Relaxed structures from a DFT study of interstitial O near the interface of SiO2 on Si0.75Ge0.25(001) strained to Si

They can include metastable forms and reference structures, such as a clean host or a free molecule. Learned potentials proposed many of the starting structures, and made any amorphous part.

A periodic cell (Ge20H6O70Si113, charge -2), relaxed in r2SCAN:
209
Lattice="10.8886 0 0 0 10.8886 0 0.5327 0.1803 30.2467" pbc="T T T"
O 2.823 8.211 0.142
O 8.336 2.722 0.25
Si 4.416 4.126 0.643
Si 1.665 7.119 0.599
Si 3.943 9.335 0.627
Si 1.286 1.313 0.71
Si 9.157 9.119 0.747
Si 7.258 1.581 0.772
Si 9.444 3.795 0.85
Si 7.469 7.395 0.759
Si 2.823 5.427 1.841
Si 5.593 8.22 1.935
Si 2.831 0.058 1.961
Si 8.33 5.541 1.975
Si 0.109 8.221 1.97
Si 5.694 2.785 2.06
Si 8.304 10.863 2.094
Si 0.057 2.629 2.185
Si 4.226 1.413 3.323
Si 1.517 4.088 3.321
Si 4.22 6.788 3.252
Si 1.485 9.572 3.343
Si 7.012 4.165 3.403
Si 9.717 6.82 3.379
Si 6.866 9.562 3.407
Si 9.627 1.288 3.52
Si 2.889 8.187 4.644
Si 2.892 2.772 4.709
Ge 5.547 5.463 4.747
Si 8.314 8.2 4.711
Ge 5.525 0.035 4.788
Si 8.327 2.767 4.778
Ge 0.162 5.429 4.764
Ge 0.142 10.838 4.845
Ge 1.564 6.854 6.13
Ge 6.965 6.851 6.148
Si 4.174 9.507 6.136
Ge 1.541 1.413 6.156
Ge 6.952 1.419 6.178
Si 4.208 4.087 6.156
Si 9.681 4.069 6.173
Si 9.632 9.485 6.192
Si 5.568 2.766 7.549
Si 8.327 5.435 7.518
Si 2.895 5.46 7.54
Si 0.138 8.163 7.535
Si 5.563 8.204 7.53
Si 2.864 10.877 7.528
Si 8.318 10.894 7.547
Si 0.146 2.748 7.558
Si 4.205 1.383 8.864
Si 9.672 1.377 8.913
Si 1.525 4.104 8.892
Si 6.976 4.088 8.898
Si 4.237 6.83 8.916
Si 9.676 6.793 8.878
Si 1.503 9.52 8.893
Si 6.942 9.54 8.895
Si 2.891 2.753 10.237
Si 8.319 8.156 10.217
Si 8.333 2.751 10.286
Ge 5.617 5.445 10.303
Ge 11.032 5.44 10.298
Si 2.878 8.198 10.277
Ge 5.55 10.915 10.266
Ge 11.026 10.873 10.301
Si 9.622 9.468 11.632
Ge 1.573 1.392 11.674
Ge 6.928 1.415 11.694
Si 4.224 4.068 11.661
Si 9.686 4.066 11.705
Ge 1.533 6.84 11.722
Ge 7.024 6.831 11.731
Si 4.209 9.55 11.677
Si 11.054 2.712 13.047
Si 5.567 8.208 13.027
Si 8.239 10.79 12.97
Si 5.552 2.785 13.116
Si 2.946 5.432 13.056
Si 8.402 5.43 13.132
Si 10.995 8.217 13.068
Si 2.904 10.899 13.101
Si 9.627 1.239 14.222
Si 1.598 4.04 14.38
Si 4.202 6.93 14.399
Si 1.518 9.529 14.401
Si 4.28 1.35 14.512
Si 6.959 4.128 14.472
Si 9.751 6.82 14.516
Si 6.914 9.499 14.45
Si 8.297 2.554 15.602
Si 10.989 10.901 15.686
Si 3.087 2.882 15.83
Ge 0.308 5.423 15.806
Ge 5.746 5.755 15.808
Si 2.584 7.961 15.754
Si 8.334 8.189 15.816
Ge 5.584 10.827 15.971
O 0.86 1.207 16.436
Si 9.922 3.656 16.762
Si 4.258 4.487 17.01
Si 3.846 9.459 16.996
Si 9.552 9.695 17.085
Si 7.373 1.061 17.176
O 2.506 2.532 17.339
Ge 6.926 7.163 17.485
Si 0.846 2.469 17.642
O 3.125 5.434 17.732
H 2.981 10.449 17.71
O 8.459 10.804 17.675
H 9.252 4.293 17.901
Si 1.496 5.418 17.904
O 5.157 3.779 18.172
O 10.204 8.819 18.337
O 6.972 1.91 18.528
O 1.031 4.031 18.589
Si 5.269 8.536 18.566
O 1.112 6.774 18.735
O 0.368 1.472 18.87
Si 6.369 3.299 19.095
Si 10.665 7.531 19.221
O 7.514 4.432 19.29
O 9.513 6.391 19.27
Si 7.94 6.004 19.392
O 5.835 9.845 19.435
O 4.751 7.496 19.76
Si 10.854 1.292 20.389
O 5.744 3.05 20.559
O 9.242 1.159 20.68
O 11.006 8.107 20.705
Si 5.556 10.392 20.931
O 0.61 10.772 20.922
O 4.548 0.76 21.047
O 7.652 6.392 20.973
O 0.494 2.551 21.23
O 3.152 2.95 21.246
Si 4.516 7.652 21.35
Si 4.619 2.327 21.441
Si 10.865 9.445 21.585
O 6.955 10.88 21.567
O 1.507 4.952 21.723
O 2.986 7.247 21.698
Si 8.518 0.238 21.796
O 4.866 9.181 21.775
O 9.277 9.696 21.846
Si 1.714 3.333 21.898
O 5.447 6.677 22.244
Si 6.954 6.13 22.399
Si 2.279 6.086 22.566
O 6.949 4.559 22.836
O 5.137 2.554 22.975
O 0.717 9.218 23.009
O 8.69 0.951 23.241
O 1.622 2.858 23.444
O 3.434 5.275 23.369
O 7.649 6.963 23.616
O 1.326 6.747 23.688
Si 6.16 3.507 23.789
H 2.136 3.313 24.116
Si 0.621 8.113 24.17
O 9.978 7.771 24.481
O 7.165 2.565 24.639
Si 8.072 1.227 24.69
O 5.332 4.38 24.882
Si 3.924 5.157 24.885
Si 8.548 7.23 24.927
O 7.187 10.821 25.161
O 1.304 8.671 25.513
O 2.769 4.258 25.595
O 4.067 6.613 25.556
O 9.314 1.491 25.702
O 8.717 5.83 25.745
O 7.926 8.369 25.915
O 5.419 8.882 25.982
H 2.825 10.618 26.07
Si 6.88 9.582 26.161
O 0.753 2.727 26.414
Si 2.122 9.469 26.65
Si 4.53 7.698 26.661
Si 10.138 2.264 26.849
Si 2.034 3.597 26.868
O 9.335 3.632 27.215
Si 8.96 5.213 27.219
O 3.215 8.42 27.275
O 3.114 2.636 27.59
O 5.28 4.187 27.652
O 6.943 10.21 27.662
O 1.633 4.811 27.846
O 5.382 6.871 27.778
O 1.093 10.008 27.779
O 10.178 6.049 27.92
O 5.381 1.476 27.961
O 10.308 1.202 28.071
O 7.592 5.397 28.054
Si 4.573 2.846 28.251
Si 6.011 5.48 28.334
Si 6.16 0.263 28.722
Si 0.571 5.564 28.797
Si 11.009 10.809 28.791
O 9.92 9.773 29.41
O 1.365 6.776 29.513
O 5.101 10.224 29.526
H 7.727 7.34 29.568
O 7.22 0.969 29.705
O 4.44 3.134 29.839
O 10.906 4.488 29.856
O 5.766 5.389 29.938
H 2.354 2.447 29.982
O 0.943 0.412 30.085

A periodic cell (Ge20H6O70Si113), relaxed in r2SCAN:
209
Lattice="10.8886 0 0 0 10.8886 0 0.5327 0.1803 30.2467" pbc="T T T"
O 2.812 8.205 0.137
O 8.331 2.718 0.241
Si 4.389 4.12 0.628
Si 1.647 7.111 0.57
Si 3.936 9.325 0.613
Si 1.268 1.307 0.69
Si 7.252 1.574 0.749
Si 9.141 9.111 0.739
Si 9.435 3.796 0.835
Si 7.449 7.391 0.754
Si 2.805 5.428 1.831
Si 2.824 0.061 1.939
Si 5.58 8.22 1.937
Si 5.686 2.785 2.038
Si 8.32 5.543 1.966
Si 0.098 8.218 1.951
Si 8.296 10.865 2.084
Si 0.05 2.634 2.173
Si 4.203 6.789 3.244
Si 4.215 1.422 3.305
Si 1.504 4.096 3.315
Si 1.474 9.575 3.32
Si 6.999 4.167 3.388
Si 9.706 6.829 3.367
Si 6.856 9.571 3.399
Si 9.617 1.298 3.509
Si 2.878 8.199 4.631
Si 2.888 2.784 4.698
Ge 5.538 5.47 4.733
Si 8.307 8.214 4.702
Ge 5.516 0.051 4.776
Si 8.322 2.783 4.77
Ge 0.155 5.449 4.754
Ge 0.137 10.844 4.825
Ge 1.534 1.418 6.137
Si 4.201 4.104 6.149
Ge 1.554 6.877 6.126
Ge 6.955 6.864 6.132
Si 4.161 9.522 6.119
Ge 6.94 1.44 6.166
Si 9.679 4.095 6.161
Si 9.623 9.509 6.181
Si 0.147 2.765 7.533
Si 5.567 2.792 7.546
Si 2.89 5.485 7.532
Si 8.327 5.465 7.508
Si 0.136 8.201 7.531
Si 5.554 8.224 7.507
Si 2.865 10.898 7.518
Si 8.311 10.924 7.537
Si 4.207 1.402 8.858
Si 9.657 1.428 8.898
Si 1.53 4.109 8.875
Si 6.984 4.118 8.891
Si 9.671 6.834 8.871
Si 4.238 6.859 8.908
Si 1.495 9.566 8.897
Si 6.922 9.568 8.869
Si 2.916 2.783 10.238
Si 8.308 8.216 10.196
Ge 11.025 0.072 10.291
Si 8.323 2.784 10.303
Ge 11.008 5.428 10.258
Ge 5.64 5.483 10.291
Si 2.871 8.226 10.263
Ge 5.56 10.948 10.267
Ge 1.535 6.799 11.647
Si 9.583 9.581 11.589
Ge 6.933 1.441 11.726
Ge 1.55 1.495 11.692
Si 4.307 4.058 11.654
Si 9.661 4.114 11.729
Ge 7.05 6.872 11.715
Si 4.192 9.598 11.659
Si 10.911 8.185 12.865
Si 2.986 5.405 12.982
Si 5.607 8.277 12.973
Si 2.889 0.095 13.067
Si 11.059 2.837 13.115
Si 8.271 10.892 13.055
Si 5.603 2.803 13.201
Si 8.387 5.475 13.181
Si 1.401 9.517 14.123
Si 9.651 1.393 14.345
Si 4.295 6.882 14.263
Si 1.627 4.188 14.46
Si 9.73 6.946 14.486
Si 6.886 9.553 14.454
Si 4.213 1.413 14.551
Si 7 4.18 14.616
Si 2.611 8.014 15.391
Ge 0.879 6.233 15.537
Si 10.896 10.697 15.551
Si 8.241 8.205 15.837
Si 8.46 2.74 15.868
Si 3.033 2.921 15.946
Ge 5.625 5.746 15.899
Ge 5.486 10.827 15.958
O 1.19 0.617 16.355
Si 3.752 9.348 17.02
Si 9.426 9.708 17.108
Si 7.287 1.121 17.19
Si 4.1 4.536 17.18
O 2.407 2.419 17.436
Ge 6.875 7.144 17.501
Si 0.978 1.657 17.569
Si 10.136 3.194 17.599
Si 1.225 5.676 17.736
O 8.4 10.886 17.668
H 2.848 10.247 17.779
O 2.809 5.287 17.89
O 11.019 4.518 18.058
O 5.035 3.928 18.365
O 10.091 8.944 18.41
O 6.784 1.941 18.515
Si 5.212 8.461 18.575
O 1.012 6.96 18.709
H 9.386 2.813 18.811
O 0.683 0.817 18.927
Si 6.329 3.366 19.137
O 7.562 4.437 19.129
O 9.445 6.504 19.302
Si 10.574 7.668 19.3
Si 7.903 6.017 19.407
O 5.738 9.825 19.351
O 4.702 7.445 19.774
Si 11.058 1.076 20.442
O 9.44 0.987 20.67
O 5.866 3.123 20.653
O 10.965 8.182 20.78
O 0.696 2.533 20.872
Si 5.622 10.351 20.884
O 4.713 0.78 21.044
O 7.592 6.289 20.986
O 3.276 2.928 21.258
O 0.804 10.738 21.289
Si 4.499 7.635 21.378
O 7.111 10.699 21.381
Si 4.744 2.33 21.501
O 1.589 4.916 21.601
O 4.902 9.167 21.738
Si 8.598 0.198 21.825
Si 1.787 3.298 21.782
O 2.97 7.249 21.752
Si 10.963 9.403 21.841
O 9.404 9.724 22.159
O 5.426 6.652 22.256
Si 6.923 6.093 22.448
Si 2.309 6.009 22.555
O 6.952 4.54 22.919
O 5.215 2.501 23.043
O 8.537 1.104 23.156
O 0.845 9.031 23.198
O 1.501 2.792 23.287
O 3.471 5.189 23.329
O 7.613 6.968 23.625
O 1.321 6.535 23.716
Si 6.18 3.492 23.892
H 1.939 3.212 24.034
Si 0.641 7.875 24.3
O 9.977 7.574 24.475
Si 8.061 1.23 24.69
O 7.167 2.576 24.783
O 5.307 4.362 24.937
Si 3.893 5.122 24.88
Si 8.514 7.166 24.952
O 7.216 10.785 25.109
O 2.716 4.223 25.545
O 4.021 6.593 25.529
O 9.362 1.432 25.635
O 1.256 8.335 25.706
O 8.595 5.76 25.768
O 7.974 8.362 25.912
O 5.455 8.828 25.916
H 2.672 10.434 25.901
Si 6.898 9.557 26.13
O 0.754 2.691 26.38
Si 4.564 7.661 26.625
Si 2.097 9.327 26.674
Si 10.147 2.208 26.814
Si 2.026 3.568 26.848
O 9.325 3.562 27.188
Si 8.937 5.14 27.225
O 3.295 8.408 27.303
O 3.115 2.615 27.561
O 6.931 10.203 27.623
O 5.284 4.153 27.655
O 5.446 6.824 27.707
O 1.636 4.776 27.836
O 1.126 9.945 27.813
O 10.177 5.995 27.865
O 10.319 1.14 28.026
O 5.366 1.451 27.965
O 7.613 5.31 28.131
Si 4.562 2.822 28.248
Si 6.022 5.441 28.331
Si 6.161 0.242 28.705
Si 0.567 5.545 28.766
Si 11.013 10.765 28.783
O 9.91 9.744 29.401
O 1.356 6.766 29.481
O 5.119 10.194 29.52
H 7.7 7.336 29.565
O 7.228 0.948 29.687
O 4.411 3.121 29.836
O 10.895 4.493 29.846
H 2.32 2.437 29.95
O 5.719 5.398 29.929
O 0.915 0.397 30.089

A periodic cell (Ge20H6O70Si113, charge +1, net moment 1 μB), relaxed in r2SCAN:
209
Lattice="10.8886 0 0 0 10.8886 0 0.5327 0.1803 30.2467" pbc="T T T"
O 2.815 8.21 0.145
O 8.338 2.719 0.244
Si 4.397 4.121 0.623
Si 1.652 7.116 0.568
Si 3.942 9.329 0.605
Si 1.283 1.286 0.687
Si 7.256 1.576 0.741
Si 7.451 7.386 0.736
Si 9.143 9.111 0.72
Si 9.453 3.793 0.817
Si 2.808 5.428 1.835
Si 5.584 8.213 1.928
Si 2.835 0.057 1.952
Si 5.686 2.783 2.042
Si 8.323 5.538 1.952
Si 0.095 8.221 1.954
Si 8.299 10.859 2.08
Si 0.061 2.623 2.163
Si 4.202 6.79 3.236
Si 4.219 1.42 3.306
Si 1.502 4.089 3.304
Si 1.474 9.574 3.317
Si 7.001 4.167 3.375
Si 9.701 6.824 3.356
Si 6.855 9.565 3.388
Si 9.617 1.296 3.492
Si 2.873 8.19 4.642
Si 2.88 2.778 4.702
Ge 0.143 5.433 4.747
Ge 5.537 5.469 4.732
Si 8.3 8.205 4.703
Ge 5.513 0.042 4.774
Si 8.314 2.775 4.766
Ge 0.128 10.84 4.829
Ge 1.518 1.417 6.136
Si 4.196 4.101 6.138
Ge 1.537 6.854 6.112
Ge 6.945 6.859 6.131
Si 4.158 9.522 6.118
Ge 6.933 1.428 6.156
Si 9.664 4.083 6.155
Si 9.615 9.499 6.175
Si 5.554 2.779 7.542
Si 11.015 2.759 7.549
Si 8.309 5.448 7.513
Si 2.872 5.471 7.534
Si 5.543 8.218 7.52
Si 11.011 8.175 7.527
Si 2.847 10.891 7.521
Si 8.296 10.912 7.539
Si 4.183 1.404 8.849
Si 9.64 1.404 8.899
Si 1.511 4.104 8.884
Si 6.956 4.105 8.888
Si 9.656 6.81 8.867
Si 4.205 6.857 8.898
Si 1.486 9.534 8.879
Si 6.918 9.56 8.879
Si 8.299 8.183 10.205
Si 2.879 2.764 10.255
Si 8.303 2.772 10.298
Ge 11.012 5.444 10.287
Ge 5.579 5.467 10.28
Si 2.854 8.22 10.288
Ge 5.518 10.933 10.261
Ge 11.004 10.899 10.278
Si 9.599 9.513 11.606
Ge 1.543 1.397 11.668
Ge 6.873 1.444 11.688
Si 4.21 4.1 11.664
Si 9.665 4.091 11.706
Ge 1.513 6.835 11.705
Ge 6.979 6.861 11.682
Si 4.171 9.591 11.687
Si 10.95 8.212 13.016
Si 5.562 8.254 13.007
Si 8.198 10.823 12.95
Si 11.049 2.731 13.052
Si 5.514 2.818 13.142
Si 2.92 5.441 13.08
Si 8.34 5.473 13.088
Si 2.872 10.943 13.142
Si 9.592 1.272 14.187
Si 1.591 4.039 14.424
Si 4.275 6.899 14.378
Si 1.435 9.521 14.374
Si 6.895 9.536 14.44
Si 6.954 4.165 14.46
Si 9.656 6.883 14.452
Si 4.198 1.448 14.57
Si 8.351 2.647 15.595
Si 10.861 10.837 15.632
Ge 11.144 5.511 15.698
Si 2.827 8.192 15.704
Si 8.28 8.234 15.844
Ge 5.772 5.749 15.857
Ge 5.605 10.943 15.905
Si 3.037 2.958 16.014
O 0.778 1.207 16.305
Si 9.754 4.022 16.82
Si 7.319 1.211 17.142
Si 4.215 4.621 17.123
Si 1.817 6.617 17.119
Si 3.984 9.64 17.09
Si 9.421 9.781 17.145
O 2.395 2.541 17.521
H 8.79 4.893 17.494
Ge 6.949 7.166 17.545
O 3.008 5.618 17.641
Si 0.884 1.986 17.709
O 8.386 10.961 17.662
H 3.026 10.575 17.752
O 10.688 3.175 17.876
O 6.818 2.089 18.415
O 5.051 4.077 18.41
O 1.092 7.255 18.422
O 9.974 8.989 18.473
Si 5.325 8.563 18.631
O 0.58 0.953 18.901
Si 6.327 3.436 19.168
Si 10.646 7.7 19.215
O 7.566 4.475 19.334
O 9.621 6.435 19.258
Si 8.045 6.034 19.463
O 5.934 9.836 19.485
O 4.684 7.538 19.748
Si 11.01 1.125 20.449
O 5.824 3.044 20.63
O 9.398 1.036 20.694
O 11.098 8.147 20.699
O 0.666 2.556 20.927
O 7.789 6.407 21.035
Si 5.664 10.356 21.005
O 4.67 0.73 21.101
O 0.783 10.742 21.206
O 3.251 2.898 21.282
Si 4.534 7.629 21.368
Si 4.715 2.293 21.519
O 1.606 4.922 21.637
O 7.085 10.812 21.593
Si 10.984 9.379 21.745
Si 1.778 3.304 21.824
O 3.014 7.239 21.756
O 4.96 9.133 21.811
Si 8.639 0.185 21.863
O 9.4 9.648 21.985
O 5.488 6.584 22.134
Si 6.997 6.104 22.425
Si 2.343 6.014 22.574
O 7.017 4.536 22.855
O 5.228 2.515 23.04
O 0.825 9.04 23.134
O 8.766 0.986 23.254
O 1.504 2.806 23.333
O 3.512 5.194 23.339
O 1.365 6.568 23.73
O 7.58 6.97 23.665
Si 6.241 3.497 23.842
H 1.98 3.21 24.066
Si 0.643 7.907 24.264
O 9.982 7.577 24.444
Si 8.129 1.208 24.714
O 7.251 2.566 24.691
O 5.391 4.374 24.91
Si 3.96 5.11 24.879
Si 8.528 7.176 24.958
O 7.228 10.796 25.127
O 4.07 6.58 25.534
O 2.793 4.202 25.557
O 9.36 1.42 25.742
O 1.245 8.412 25.662
O 8.626 5.773 25.779
O 8 8.372 25.926
O 5.473 8.832 25.927
H 2.705 10.477 25.918
Si 6.916 9.561 26.136
O 0.768 2.716 26.383
Si 4.575 7.667 26.624
Si 2.108 9.357 26.653
Si 2.049 3.581 26.844
Si 10.176 2.233 26.863
O 9.353 3.587 27.232
Si 8.948 5.16 27.239
O 3.288 8.407 27.276
O 3.108 2.619 27.593
O 6.941 10.201 27.635
O 5.277 4.167 27.66
O 5.441 6.844 27.735
O 1.647 4.806 27.813
O 1.142 9.957 27.811
O 10.174 6.023 27.897
O 5.376 1.463 27.963
O 10.385 1.193 28.099
O 7.612 5.323 28.132
Si 4.565 2.829 28.249
Si 6.022 5.454 28.332
Si 6.165 0.248 28.697
Si 0.579 5.554 28.758
Si 11.042 10.769 28.794
O 9.918 9.751 29.392
O 1.365 6.771 29.487
H 7.695 7.336 29.55
O 5.116 10.21 29.521
O 7.228 0.951 29.689
O 4.419 3.118 29.844
O 10.926 4.489 29.843
H 2.324 2.403 29.93
O 5.729 5.399 29.937
O 0.944 0.337 30.131

A periodic cell (Ge20H6O70Si113, charge -1, net moment 1 μB), relaxed in r2SCAN:
209
Lattice="10.8886 0 0 0 10.8886 0 0.5327 0.1803 30.2467" pbc="T T T"
O 2.823 8.206 0.147
O 8.335 2.717 0.252
Si 4.416 4.122 0.642
Si 1.664 7.114 0.598
Si 3.942 9.33 0.625
Si 1.284 1.301 0.711
Si 9.153 9.112 0.745
Si 7.257 1.575 0.771
Si 9.445 3.789 0.847
Si 7.464 7.386 0.757
Si 2.821 5.422 1.84
Si 5.59 8.212 1.934
Si 2.83 0.049 1.963
Si 8.328 5.534 1.971
Si 0.106 8.214 1.968
Si 5.692 2.778 2.059
Si 8.302 10.856 2.094
Si 0.055 2.621 2.183
Si 4.224 1.406 3.32
Si 1.515 4.08 3.317
Si 4.216 6.781 3.251
Si 1.481 9.563 3.342
Si 7.01 4.157 3.4
Si 9.713 6.813 3.374
Si 6.863 9.555 3.404
Si 9.625 1.281 3.518
Si 2.883 8.176 4.644
Si 2.888 2.764 4.705
Ge 5.544 5.454 4.742
Si 8.309 8.191 4.707
Si 8.322 2.758 4.775
Ge 0.155 5.419 4.758
Ge 0.138 10.829 4.842
Ge 5.52 10.914 4.783
Ge 1.535 1.404 6.15
Ge 1.555 6.839 6.126
Ge 6.96 6.842 6.142
Si 4.168 9.499 6.131
Ge 6.945 1.409 6.171
Si 4.205 4.078 6.15
Si 9.676 4.061 6.167
Si 9.626 9.478 6.186
Si 5.562 2.755 7.543
Si 2.888 5.448 7.534
Si 8.32 5.426 7.512
Si 5.558 8.195 7.521
Si 11.019 8.153 7.527
Si 2.858 10.869 7.521
Si 8.31 10.886 7.541
Si 0.14 2.738 7.551
Si 4.199 1.372 8.858
Si 9.662 1.371 8.904
Si 1.52 4.088 8.889
Si 6.97 4.078 8.89
Si 4.229 6.822 8.905
Si 9.668 6.784 8.872
Si 1.496 9.511 8.882
Si 6.933 9.531 8.888
Si 2.884 2.734 10.237
Si 8.309 8.147 10.207
Si 8.326 2.743 10.279
Ge 5.604 5.434 10.287
Ge 11.023 5.426 10.287
Si 2.869 8.189 10.264
Ge 5.543 10.906 10.261
Ge 11.014 10.861 10.287
Si 4.22 4.054 11.65
Si 9.606 9.465 11.62
Ge 1.554 1.374 11.669
Ge 6.921 1.408 11.686
Si 9.679 4.057 11.697
Ge 1.525 6.829 11.703
Ge 7.014 6.815 11.71
Si 4.195 9.54 11.667
Si 11.044 2.702 13.042
Si 2.921 5.404 13.036
Si 5.576 8.211 13.004
Si 10.963 8.186 13.039
Si 8.23 10.788 12.967
Si 5.548 2.778 13.108
Si 8.387 5.422 13.117
Si 2.901 10.892 13.096
Si 9.613 1.241 14.222
Si 1.582 4.027 14.381
Si 4.264 6.846 14.352
Si 1.431 9.547 14.368
Si 6.907 9.493 14.446
Si 4.261 1.359 14.504
Si 6.962 4.116 14.464
Si 9.72 6.816 14.505
Si 8.3 2.56 15.607
Si 2.791 8.141 15.601
Si 10.96 10.922 15.71
Si 3.084 2.889 15.836
Ge 0.288 5.426 15.782
Ge 5.78 5.732 15.827
Si 8.326 8.199 15.818
Ge 5.587 10.853 15.943
O 0.873 1.213 16.437
Si 9.931 3.666 16.776
Si 4.251 4.501 17.011
Si 3.895 9.531 17.073
Si 9.526 9.712 17.098
Si 7.356 1.081 17.181
O 2.517 2.535 17.35
Ge 6.939 7.166 17.497
Si 0.859 2.479 17.648
O 3.112 5.5 17.655
H 2.951 10.485 17.723
O 8.429 10.818 17.681
H 9.261 4.304 17.913
Si 1.489 5.453 17.877
O 5.114 3.824 18.214
O 10.18 8.838 18.341
O 6.93 1.937 18.511
O 1.045 4.066 18.564
Si 5.302 8.534 18.608
O 1.109 6.827 18.674
O 0.361 1.494 18.87
Si 6.344 3.323 19.108
Si 10.661 7.551 19.22
O 7.509 4.443 19.272
O 9.523 6.395 19.265
Si 7.951 6.005 19.409
O 5.863 9.848 19.457
O 4.759 7.497 19.777
Si 10.86 1.305 20.398
O 5.75 3.061 20.576
O 9.25 1.171 20.687
O 11.021 8.119 20.694
O 0.62 10.781 20.914
O 4.561 0.766 21.047
O 7.665 6.385 20.982
Si 5.571 10.401 20.956
O 0.507 2.569 21.222
O 3.159 2.952 21.254
Si 4.526 7.654 21.375
Si 4.624 2.331 21.459
Si 10.878 9.455 21.586
O 6.968 10.895 21.582
O 1.52 4.962 21.724
O 2.996 7.252 21.709
Si 8.534 0.247 21.811
O 4.88 9.185 21.787
O 9.288 9.702 21.835
Si 1.722 3.343 21.909
O 5.463 6.677 22.253
Si 6.969 6.126 22.417
Si 2.288 6.09 22.581
O 6.959 4.555 22.844
O 5.145 2.553 22.988
O 0.728 9.22 23.004
O 8.712 0.951 23.255
O 1.62 2.862 23.449
O 3.443 5.277 23.377
O 7.669 6.964 23.62
O 1.329 6.753 23.693
Si 6.17 3.505 23.804
H 2.125 3.311 24.132
Si 0.631 8.123 24.177
O 9.988 7.786 24.49
O 7.175 2.56 24.646
Si 8.081 1.22 24.703
O 5.341 4.382 24.891
Si 3.929 5.153 24.897
Si 8.562 7.233 24.938
O 7.192 10.814 25.158
O 1.325 8.688 25.508
O 2.772 4.249 25.596
O 4.066 6.609 25.566
O 9.317 1.48 25.72
O 8.73 5.829 25.747
O 7.93 8.365 25.923
O 5.422 8.876 25.981
H 2.837 10.632 26.096
Si 6.881 9.577 26.163
O 0.754 2.722 26.415
Si 4.532 7.697 26.668
Si 2.132 9.477 26.66
Si 10.143 2.261 26.86
Si 2.035 3.592 26.871
O 9.339 3.63 27.221
Si 8.963 5.21 27.223
O 3.22 8.422 27.284
O 3.113 2.631 27.596
O 5.276 4.185 27.656
O 6.942 10.209 27.662
O 1.634 4.808 27.846
O 5.384 6.87 27.785
O 1.091 10.002 27.785
O 10.177 6.048 27.929
O 5.382 1.475 27.965
O 10.316 1.205 28.087
O 7.592 5.394 28.053
Si 4.572 2.843 28.254
Si 6.012 5.477 28.336
Si 6.159 0.26 28.721
Si 0.573 5.56 28.798
Si 11.008 10.802 28.797
O 9.914 9.768 29.411
O 1.367 6.771 29.515
O 5.1 10.221 29.528
H 7.722 7.331 29.567
O 7.22 0.961 29.709
O 4.436 3.129 29.844
O 10.912 4.483 29.86
O 5.77 5.384 29.942
H 2.354 2.432 29.982
O 0.94 0.392 30.1
